First-principles data

tetragonal Hf$_2$Zr$_4$Ru$_5$Pt$_2$ (space group I4/mmm), (001)-oriented surface, slab: large by learned potential, on a structure that it relaxed and DFT didn't → adsorption energy of H by a learned potential, on a structure that it relaxed and DFT didn't -0.39 eV, adsorption energy of OH by a learned potential, on a structure that it relaxed and DFT didn't -0.07 eV, adsorption energy of H less that of OH by a learned potential, on a structure that it relaxed and DFT didn't -0.32 eV
cubic Cu$_2$NiAl (space group F$\bar{4}$3m), (110)-oriented surface, slab: large by learned potential, on a structure that it relaxed and DFT didn't → adsorption energy of H by a learned potential, on a structure that it relaxed and DFT didn't -0.45 eV, adsorption energy of CH3 by a learned potential, on a structure that it relaxed and DFT didn't 0.75 eV, adsorption energy of H less that of CH3 by a learned potential, on a structure that it relaxed and DFT didn't -1.20 eV